Calculated properties

| formula | case | functional | remark | result |
|---|---|---|---|---|
| a-SiO$_{2}$ with a surface OH coverage of 4.1 per nm² | bis(cyclopentadienyl)nickel adsorbed, 1.45 nm² cell | transition-state theory on HSE06-D3(BJ)//r²SCAN+rVV10 | not checked against measurements; one patch of a glass that a learned potential made; the slab has a lower form | Arrhenius activation energy for molecular desorption (250 °C) 0.82 eV; log10(k$_{des}$/s⁻¹) for molecular desorption at 150 °C 6.5; log10(k$_{des}$/s⁻¹) for molecular desorption at 250 °C 8.4; log10(k$_{des}$/s⁻¹) for molecular desorption at 350 °C 9.7; log10(k$_{des}$/s⁻¹) for molecular desorption at 450 °C 10.5 |
| clean, unfunctionalized surface of amorphous HfO$_{2}$ | bis(ethylcyclopentadienyl)ruthenium adsorbed on a full inhibitor layer of (dimethylamino)trimethylsilane (bound by SiMe3(NMe2) → SiC3H9* + C2H6N*; 0.8 per nm²), 1.19 nm² cell | transition-state theory on rev-vdW-DF2//r²SCAN+rVV10 | not checked against measurements; one patch of a glass that a learned potential made; with estimated vibrations | Arrhenius activation energy for molecular desorption (250 °C) 0.82 eV; log10(k$_{des}$/s⁻¹) for molecular desorption at 150 °C 8.5; log10(k$_{des}$/s⁻¹) for molecular desorption at 250 °C 10.4; log10(k$_{des}$/s⁻¹) for molecular desorption at 350 °C 11.6 |
| bare TiN(100) | reaction Ru(tmm)(CO)3 → Ru(tmm)(CO)2* + CO* (Ru(tmm)(CO)3 = tricarbonyl(trimethylenemethane)ruthenium) at a full inhibitor layer of pinacolborane (bound by HBpin → HBpin*; 2.2 per nm²), less one molecule per cell,, 1.78 nm² cell, gas at 10 Pa | transition-state theory on r²SCAN+rVV10 | not checked against measurements; an unconfirmed saddle; its electronic state is in doubt; the inhibitors move aside, over an unknown barrier; the product can fall back, so it assumes a further step that takes 1 s; with estimated vibrations | log10 of the site-normalised net rate (s⁻¹) at 150 °C, parallel reactions not considered 4.2; log10 of the site-normalised net rate (s⁻¹) at 250 °C, parallel reactions not considered 1.9; log10 of the site-normalised net rate (s⁻¹) at 350 °C, parallel reactions not considered -0.6 |
| amorphous MoO$_{3}$ with 4.1 OH/nm² (model of the native oxide on Mo) | reaction MoCl5 → MoCl4* + Cl* at a full inhibitor layer of bis(dimethylamino)dimethylsilane (bound by SiMe2(NMe2)2 + H* → SiC4H12N* + C2H7N; 2.0 per nm²), less one molecule per cell,, 1.46 nm² cell | HSE06-D3(BJ)//r²SCAN+rVV10 | not checked against measurements; a surface atom is drawn up, over an unknown barrier; its electronic state is in doubt; one patch of a glass that a learned potential made; the reference layer relaxed to a lower form | reaction energy to the adsorbed products, relative to the separated reactants -0.91 eV |
| bare W(110) | reaction MoO2Cl2 → MoOCl2* + O* at a full inhibitor layer of butanethiol (bound by BuSH → C4H9S* + ½ H2; 6.1 per nm²), less one molecule per cell,, 1.48 nm² cell, gas at 10 Pa | transition-state theory on rev-vdW-DF2//r²SCAN+rVV10 | not checked against measurements; from a constrained structure, not a true saddle; the rate leaves out the wait in a deeper state, so may be far too fast; the reference layer relaxed to a lower form; the top may be a constrained point on the way into the layer; with estimated vibrations | log10 k$_{r}$ (reverse reaction, k$_{r}$ in s⁻¹) at 400 °C -11.8; log10 of the fraction of impinging molecules that react at 400 °C -1.9 |
| Ru (0001), bare | reaction Ru(acac)3 → C15H20O6Ru* + H* (by C-H scission; Ru(acac)3 = tris(acetylacetonato)ruthenium) at a full inhibitor layer of butanethiol (bound by BuSH → C4H9S* + ½ H2; 5.7 per nm²), 1.57 nm² cell, gas at 10 Pa | transition-state theory on rev-vdW-DF2//r²SCAN+rVV10 | not checked against measurements; a surface atom is drawn up, over an unknown barrier; from a constrained structure, not a true saddle; the final products' energy is unknown; with estimated vibrations | log10 of the site-normalised net rate (s⁻¹) at 150 °C, parallel reactions not considered -48.3; log10 of the site-normalised net rate (s⁻¹) at 250 °C, parallel reactions not considered -40.4; log10 of the site-normalised net rate (s⁻¹) at 350 °C, parallel reactions not considered -35.0 |
| β-Si3N4(0001) with 6.0 OH and 6.0 NH per nm², carrying the product of O-H* + RuCpEt(CO)2 → O-Ru(C5H5)(CO)2* + C2H6 | reaction Ru(C5H5)(CO)2* + H2 → RuH(CO)2* + CpH, 1.50 nm² cell | optB88-vdW//r²SCAN+rVV10 | not checked against measurements; the slab has a lower form | reaction energy to the adsorbed products, relative to the separated reactants 0.25 eV; net reaction energy with reactants and products at infinite separation 1.62 eV; reaction energy from the separated reactants to the separated products, with the surface annealed 1.26 eV; product desorption energy 1.37 eV |
| a-Al$_{2}$O$_{3}$ with a surface OH coverage of 7.2 per nm² | tetrakis(dimethylamido)molybdenum adsorbed on a full inhibitor layer of acetic acid (bound by AcOH + OH* → C2H3O2* + H2O; 5.4 per nm²), 1.11 nm² cell | r²SCAN+rVV10 | one patch of a glass that a learned potential made; the reference layer relaxed to a lower form; the slab has a lower form | nearest-neighbour distance from the molecule's H to inhibitor O 2.49 angstrom; vertical distance of the precursor's Mo above the undisturbed layer's highest heavy atom 3.3 angstrom; total Bader charge of the adsorbed molecule 0.01 e |
| Co (0001), bare | MoCl5 adsorbed on a full inhibitor layer of butylphosphonic acid (bound by BuPO3H2 → PC4H10O3* + ½ H2; 5.4 per nm²), less one molecule per cell,, 1.47 nm² cell | transition-state theory on rev-vdW-DF2//r²SCAN+rVV10 | not checked against measurements; each molecule is taken to wait as the bound ion; it binds more strongly between the inhibitors; the adsorbed precursor is ionized, so this holds only at about one per cell; with estimated vibrations | Arrhenius activation energy for molecular desorption (400 °C) 1.04 eV; log10(k$_{des}$/s⁻¹) for molecular desorption at 250 °C 6.8; log10(k$_{des}$/s⁻¹) for molecular desorption at 400 °C 9.1; log10(k$_{des}$/s⁻¹) for molecular desorption at 550 °C 10.5 |
| Mo (110), bare | reaction CH3O3S* → CH3* + O3S* at a full inhibitor layer of methanesulfonic acid (bound by MeSO3H → CH3SO3* + ½ H2; 5.9 per nm²), 1.54 nm² cell | transition-state theory on optB88-vdW//r²SCAN+rVV10 | r2SCAN+rVV10 missed its lab check on layers' densities and losses; from a constrained structure, not a true saddle; its electronic state is in doubt; other bonds change too; the path was followed in a higher electronic state; the saddle may be that of another motion; with estimated vibrations | log10 of the forward rate constant in s⁻¹ at 250 °C 1.7 |
| bare Cu(111) | reaction [C7H5O2]* + HfCl4 → Cl* + [C7H5O2]HfCl3* at a full inhibitor layer of benzoic acid (bound by PhCOOH → C7H5O2* + ½ H2; 5.4 per nm²), less one molecule per cell,, 1.48 nm² cell, gas at 10 Pa | transition-state theory on rev-vdW-DF2//r²SCAN+rVV10 | not checked against measurements; from a constrained structure, not a true saddle; the top may be a constrained point on the way into the layer; with estimated vibrations | log10 of the site-normalised net rate (s⁻¹) at 150 °C, parallel reactions not considered -11.6; log10 of the site-normalised net rate (s⁻¹) at 250 °C, parallel reactions not considered -9.3; log10 of the site-normalised net rate (s⁻¹) at 350 °C, parallel reactions not considered -7.7 |
| wurtzite CoO(0001) with 5.7 bridging OH per nm² (a model of cobalt's native oxide) | reaction Ru(tmm)(CO)3 → Ru(tmm)(CO)2* + CO (Ru(tmm)(CO)3 = tricarbonyl(trimethylenemethane)ruthenium) at a full inhibitor layer of (dimethylamino)trimethylsilane (bound by SiMe3(NMe2) + H* → SiC3H9* + C2H7N; 2.8 per nm²), 1.40 nm² cell | optB88-vdW//r²SCAN+rVV10 | not checked against measurements; from a constrained structure, not a true saddle; this method nearly closes the oxide's gap | transition-state energy relative to the separated reactants 3.07 eV; transition-state energy relative to the adsorbed state 3.57 eV; ΔE‡ shift of the TS level by the inhibitor (inhibited − uninhibited, best site on each) 2.44 eV |
| amorphous-like RuO$_{2}$ layer on Ru(0001) with 3.8 surface OH per nm² (modelling Ru's native oxide) | reaction [C4H11O3P]* + Ru(tmm)(CO)3 → [C4H11O3P]Ru(tmm)(CO)2* + CO (Ru(tmm)(CO)3 = tricarbonyl(trimethylenemethane)ruthenium) at a full inhibitor layer of butylphosphonic acid (bound by BuPO3H2 + OH* → PC4H10O3* + H2O; 3.8 per nm²), 1.57 nm² cell, gas at 10 Pa | transition-state theory on rev-vdW-DF2//r²SCAN+rVV10 | not checked against measurements; its electronic state is in doubt; one patch of a glass that a learned potential made; with estimated vibrations | log10 of the site-normalised net rate (s⁻¹) at 150 °C, parallel reactions not considered -19.3; log10 of the site-normalised net rate (s⁻¹) at 250 °C, parallel reactions not considered -15.8; log10 of the site-normalised net rate (s⁻¹) at 350 °C, parallel reactions not considered -13.4 |